r2SCAN+rVV10 run on monoclinic BaSiSe3 (space group P21/c) finished: closest Si–Se contact distance = 2.21 Å, closest Ba–Se contact distance = 3.28 Å
r2SCAN+rVV10 run on monoclinic CuAs7PS7Cl (space group P21/c) finished: closest P–S contact distance = 2.09 Å, closest Cu–P contact distance = 2.18 Å, closest As–S contact distance = 2.23 Å, closest Cu–Cl contact distance = 2.33 Å
r2SCAN run on orthorhombic rubidium zirconium oxide Rb2ZrO3 (space group Cmcm) finished: closest Zr–O contact distance = 1.91 Å, closest Rb–O contact distance = 2.81 Å
r2SCAN run on monoclinic potassium strontium cadmium fluoride K2SrCdF6 (space group P21/c) finished: closest Cd–F contact distance = 2.23 Å, closest Sr–F contact distance = 2.39 Å, closest K–F contact distance = 2.64 Å
r2SCAN run on hexagonal titanium cobalt silicide TiCo6Si6 (space group P6/mmm) finished: closest Co–Si contact distance = 2.31 Å, shortest Si–Si distance = 2.38 Å, closest Ti–Si contact distance = 2.52 Å
r2SCAN run on triclinic AgInCr2O8·2H2O (space group P-1) finished: closest O–H contact distance = 0.98 Å, closest Cr–O contact distance = 1.60 Å, closest In–O contact distance = 2.13 Å, closest Ag–O contact distance = 2.31 Å
r2SCAN run on cubic Li3Bi finished: closest Li–Bi contact distance = 2.90 Å, shortest Li–Li distance = 2.90 Å
r2SCAN+rVV10 run on orthorhombic barium manganese tin selenide BaMnSn2Se4 (space group Cmcm) finished: closest Mn–Se contact distance = 2.50 Å, closest Sn–Se contact distance = 2.89 Å, closest Ba–Se contact distance = 3.30 Å
r2SCAN+U+rVV10 run on monoclinic lithium thallium manganese chloride LiTlMn2Cl6 (space group C2/c) finished: closest Li–Cl contact distance = 2.32 Å, closest Mn–Cl contact distance = 2.34 Å, closest Tl–Cl contact distance = 3.11 Å
r2SCAN run on tetragonal TaNi5Zn4 intermetallic (space group P4/mmm) finished: closest Ni–Zn contact distance = 2.48 Å, closest Ta–Ni contact distance = 2.67 Å
r2SCAN run on cubic Hf6AuIn intermetallic (space group Pm-3) finished: shortest Hf–Hf distance = 2.71 Å, closest Hf–Au contact distance = 3.07 Å, closest Hf–In contact distance = 3.09 Å
r2SCAN+rVV10 run on CsYCdSe3 (space group Cmcm) finished: closest Cd–Se contact distance = 2.59 Å, closest Y–Se contact distance = 2.90 Å, closest Cs–Se contact distance = 3.60 Å